First-principles data

Compound, Symmetry, System, Functional, Remark, Result
gaseous ReS, -, name: rhenium monosulfide, ωB97M-V without VV10//ωB97X-D3(BJ), not checked against measurements; a ground state's spin is unsure, "α_iso (static, electronic) 10.6 Å3"
Si-C cleavage by HF2⁻(aq) in Si(CH2SiH3)2F-CH2SiH3 (cluster model for SiC or SiCO), -, "3 additional explicit water molecules, 1 M etchant, direct pathway without adduct formation", PBE0-D3(BJ)/SMD//B3LYP-D4, "this method missed its lab check; the change with temperature is unreliable; B3LYP-D4 and ωB97M-V disagree, so the saddle may be misplaced", "log10 k (Eyring, per bond, k in s⁻¹, 80 °C, 1 M etchant) -12.9"
"vacancy-compensated Ni-doped Pca2₁ ZrO2, Ni on 9.38% of cation sites and vacancies on 4.69% of O sites", -, "zero external stress, one Zr29Ni3O61 SQS supercell, one domain, index 1 for the long axis and 3 for the polar axis, pointing along P relative to fluorite", r2SCAN+rVV10, not checked against measurements, elastic tensor component C11 291 GPa; elastic tensor component C22 357 GPa; elastic tensor component C33 346 GPa; elastic tensor component C23 121 GPa; elastic tensor component C13 88 GPa; elastic tensor component C12 122 GPa
regular Al-O bond near the interface of Al2O3 on Ge(001), -, "0.9 Å into the amorphous Al2O3 from interface 1, the upper (001) face of Ge against Al2O3, total charge 0, reaction: Al-O + H2 → Al-H + H-O", RPBE, one path at one site in one model; the end is hardly a minimum; not checked against measurements, reverse energy barrier 0.02 eV; reaction energy ΔEr (EFS − EIS) 2.34 eV
CH2CH adsorbed on Al/Rh-terminated RhAl(110), -, -, rev-vdW-DF2, this method missed its lab check, formation energy referenced to gas-phase CH4 and H2 2.01 eV
*CH3CH2CH2CH2 → *CH3CH2CH2CH + *H over Pt(111), -, -, r2SCAN+rVV10//rev-vdW-DF2, the same calculation in rev-vdW-DF2 missed its lab check, activation barrier relative to the adsorbed reactant 0.65 eV
bare TiN(100), -, "reaction HfCl4 → HfCl3* + Cl* at a full inhibitor layer of pyridine (bound by pyridine → C5H4N* + ½ H2; 4.5 per nm²), less one molecule per cell,, 1.78 nm² cell", rev-vdW-DF2//r2SCAN+rVV10, not checked against measurements; an unconfirmed saddle; other bonds change too, "energy of the transition state with respect to the separated reactants 0.08 eV; Ea from the adsorbed state 0.82 eV; transition-state destabilization by the inhibitor (positive if raised), inhibited minus uninhibited surface at their respective best sites 1.75 eV"
tetragonal (P42/nmc) HfO2 with Al on 6.25% of the cation sites and compensating vacancies on 1.56% of the O sites, -, "stress-free, one quasi-random Hf30Al2O63 cell", DFT (PBEsol), "not checked against measurements; the tetragonal cell is distorted, and is tetragonal only on average", average high-frequency dielectric constant ε∞ 5.02
"dried amorphous SiO2, with strained, exposed Si and 1.4 free OH per nm²", -, "C atom (in C3H7Cl2Si; bonded to 2 H, C and Si) of reacted Si(nPr)Cl3 (split into C3H7Cl2Si (on O) and Cl (on Si)), coverage 0.69 per nm²", r2SCAN ΔSCF on r2SCAN+rVV10 geometries, "its lab check passed, but had no case like this; one small patch, and a learned potential made the glass; the surface is metastable, as it has a lower form; other products may be lower", "C 1s core ionization energy (relative to the vacuum level of the surface with no adsorbate, calibrated using one experimental peak) 290.11 eV"
"H2O2 on an initially clean, non-crystalline InGaZnO4 surface", -, "coverage 0.86 per nm², reacted: split into O2H (on Zn) and H (on O), 1 O-H bond opened", HSE06-D3//r2SCAN+rVV10, "not checked against measurements; one small patch, and a learned potential made the glass; other products may be lower", E_ads for reactive adsorption from the gas phase (negative if exothermic) -1.61 eV
β-Si3N4, -, "P substituting for N, charge -1, spin 1/2, on the N site with 3 Si at a mean 1.74 Å, about C1 symmetry, nucleus: Si with 4 N at 1.70 to 1.74 Å, 3.19 Å from the atom with the most spin", PBEsol on HSE06 geometries, this charge is never the stable one; the isotropic part lacks core polarization, ²⁹Si isotropic hf coupling (Axx + Ayy + Azz)/3 -126 MHz; anisotropic ²⁹Si hyperfine constant b (A∥ = a + 2b) -6.46 MHz
gaseous NiBr, -, name: nickel monobromide, ωB97M-V//ωB97X-D3(BJ), not checked against measurements, vertical ionisation energy (VIE) 9.03 eV
Si, -, "substitutional S, total spin moment of 1 μB in the +1 charge state and 0 μB in the 0 charge state", DD-r2SCAN, such values missed their lab check, vertical emission energy for radiative electron capture at charge state +1 0.27 eV; vertical photoionisation energy for electron release from charge state 0 0.31 eV; vertical emission energy for radiative hole capture at charge state 0 0.84 eV; vertical photoionisation energy for hole release from charge state +1 0.88 eV
Ga2O3, C2/m, "β-gallia-type structure, axes b < c < a, β = 104°, in tension along [001], other stresses relaxed", HSE06 on r2SCAN geometries, the same calculation in r2SCAN missed its lab check; the functionals may not fail in the same way, theoretical tensile strength (estimated at the strain of the r2SCAN stress peak) 17.4 GPa
Mo(CO)2(NO)(a) → Mo(CO)(NO)(a) + CO(a) on the molybdenum (321) surface, -, -, optB88-vdW//rev-vdW-DF2, this method puts whole depositions too far uphill, reaction energy for separately adsorbed reactants and products -0.12 eV
amorphous In-Zn oxide (In:Zn = 2:1), -, "O atom (bonded to 3 In and 1 Zn; 3.47 Å from the defect) at an O vacancy holding two H (charge +2; as one H on metal and a hydroxyl; the missing O was bonded to 2 In and 2 Zn; nearest metals In at 2.0 Å, Zn at 2.1 Å, In at 2.7 Å, Zn at 3.3 Å and Zn at 3.4 Å)", LAK on r2SCAN geometries, such values missed their lab check; a learned potential made the glass, ¹⁷O QCC (C_Q) -2.00 MHz
*WOCl4 → *WCl4 + *O over W(110), -, -, RPBE//rev-vdW-DF2, it probably has a faster way to split, "activation barrier relative to the adsorbed reactant 0.09 eV; transition-state level on the energy profile, with the gas-phase reactant as zero -2.61 eV"
otherwise clean Si(001)-2×1 with one Sb atom occupying the closest equivalent top site that is not bonded to the site, -, "reaction H* + H* → H2(g) (recombinative desorption) at neighbouring atoms of two dimers in one row (Si-H and Si-H), periodic surface cell, 2.36 nm²", RPBE//r2SCAN+rVV10, not checked against measurements; a bare dimer is flat rather than buckled in some state; includes a rearrangement after desorption, ΔE_des of the gaseous product -0.50 eV
a free-standing (001) film of 4 cation layers cut from non-polar orthorhombic (Pbcn) Hf0.5Zr0.5O2, -, "indexed on a 5.0 × 5.7 × 5.2 Å cell, Hf and Zr in alternate planes, bare", r2SCAN+rVV10, not checked against measurements, "mean bond length in cation plane 1 from each surface, averaged over both sides 2.023 angstrom; mean bond length in cation plane 2 from each surface, averaged over both sides 2.085 angstrom"
gas-phase cleavage of the parent ion NbO(NH2)3⁺ into the fragment ion Nb(NH2)3⁺ and atomic O, -, -, ωB97M-V//ωB97X-D3(BJ), not checked against measurements, 0 K dissociation energy 4.82 eV
Pb2ZrTiO6, R3m, "Mo interstitial, μi = μi(pure element) for every species", rev-vdW-DF2 with HSE06 band edges, a lower state may be missing; not checked against measurements, defect formation energy E^f for a mid-gap Fermi level 2.41 eV; favored charge state for the Fermi level at the gap center 5 e
amorphous Al2O3 with an amorphous HfO2 overlayer, -, O atom (bonded to 3 Al at 1.78 to 1.91 Å; 5.5 Å into the amorphous Al2O3 from the interface) in a stack, r2SCAN ΔSCF on HSE06 geometries, atoms' shifts narrowly missed their lab check; one small model of the interface; the band offset between the layers probably has the wrong sign, O 1s binding energy shift relative to the average inside the amorphous HfO2 0.92 eV
CH3NH surface species on an Al3Ti(110) slab with aluminum termination, -, -, rev-vdW-DF2, -, net charge of the adsorbed species by Bader analysis -0.91 e; Δφ on adsorption at 1.4 nm² per adsorbate -0.36 eV; highest adsorbate normal-mode frequency (harmonic approximation) 3318 cm⁻¹
gas-phase dissociative ionization e⁻ + Se(SiMe3)2 → Se(SiMe3)⁺ + SiMe3 + 2 e⁻, -, -, PBE0-D3(BJ)//ωB97X-D3(BJ), not checked against measurements, thermodynamic threshold energy at 0 K 11.86 eV
net ALD reaction MoF6(g) + 7/2 SiH3N(CH3)2(g) → MoSi2(s) + 7/2 H2(g) + 7/2 HN(CH3)2(g) + 3/2 SiF4(g), -, -, ωB97M(2) with measured sublimation enthalpies and rev-vdW-DF2's formation energy of the solid, the same calculation in ωB97M-V missed its lab check, ΔrH(298 K) -8.81 eV
gas-phase ion-pair formation e⁻ + CoH(chd) → Co(chd)⁺ + H⁻ + e⁻, -, "chd: 1,3-cyclohexadiene", r2SCAN-D4//ωB97X-D3(BJ), not checked against measurements, thermodynamic threshold energy at 0 K 8.47 eV
0.25 ML O(hcp)/Ru(0001)-(2×2), -, "surface Ru atom (bonded to H, O and 9 Ru; 1.1 Å below the adsorbate-free surface's top heavy atom; one of 6 alike) beside reacted trisilylamine (split into H4NSi3 (on O and Ru) and 5 × H (on Ru)), coverage 0.99 × 10¹⁴ cm⁻²", PBEsol ΔSCF on r2SCAN+rVV10 geometries, "its lab check passed, but had no case like this; other products may be lower", "Ru 3d5/2 binding energy (referenced to the Fermi level, calibrated to one measured line) 280.04 eV; Ru 3d5/2 BE shift from the substrate signal 0.05 eV"
aqueous cleavage of the Al-O bond of Al(OH)2(H2O)-OSi(OH)3 (a cluster model of a silicate of Al) by NH2OH (by its O), -, "3 additional explicit waters, etchant concentration 1 mol/L, via initial coordination of the entering group to the metal", r2SCAN-D4/SMD//B3LYP-D4, "this method missed its lab check; the metal has fewer neighbors than in many solids, so may react far more easily than its film; the metal may hold too few waters; ωB97M-V's barriers on metals are below measured ones; forms with a further bridge, which can be much lower, were left out", "Gibbs free energy barrier at 25 °C (largest rise from the reactants or any preceding minimum) 45.7 kJ/mol; log10 k (Eyring, per bond, k in s⁻¹, 25 °C, 1 M etchant) 4.8"
the gas-phase reaction Ru(cyclo[CHCHCHCHN])(EtCp) + Si(NH2)4 → Ru(EtCp)(NH2) + Si(NH2)3(cyclo[NCHCHCHCH]), -, second reactant: a molecular model of an amino group; surface modeled: silicon nitride, transition-state theory with Eckart tunneling on PW6B95-D3(BJ)//ωB97X-D3(BJ), "not checked against measurements; in ωB97M-V at 300 °C it's limited by the products' separation, so only an upper bound", log₁₀[k∞(100 °C)/(cm³ molec⁻¹ s⁻¹)] -35.0; log₁₀[k∞(200 °C)/(cm³ molec⁻¹ s⁻¹)] -29.2; log₁₀[k∞(300 °C)/(cm³ molec⁻¹ s⁻¹)] -25.6; log₁₀[k∞(400 °C)/(cm³ molec⁻¹ s⁻¹)] -23.5
zinc-blende InAs, F-43m, "Ru on In's site, with the pure elements as reservoirs", rev-vdW-DF2 with HSE06 band edges, not checked against measurements, defect formation energy E^f for a mid-gap Fermi level 1.55 eV; favored charge state for the Fermi level at the gap center 1 e
near-surface diffusion of H deeper into Al/Ni-terminated NiAl(110), -, "H coverage 1.4 atoms/nm², from the most stable surface site to the most stable subsurface site up to 2.15 Å deep, tunneling neglected", rev-vdW-DF2 + harmonic transition-state theory, not checked against measurements, base-10 logarithm of the rate constant in s⁻¹ at 200 °C -0.3; base-10 logarithm of the rate constant in s⁻¹ at 300 °C 2.0; base-10 logarithm of the rate constant in s⁻¹ at 400 °C 3.6
the Σ53 (6-41)[11-2] symmetric tilt grain boundary in bcc Ta, -, -, DFT (r2SCAN), not checked against measurements; may depend on the cell's size, "work of separation, W_sep 4.10 J/m2"